| crystal | space group | case | functional | mean electron mass [electron masses] |
|---|---|---|---|---|
| Ga2PAs | Cm | biaxially strained by -2% in the (100) plane | r²SCAN | 0.36 |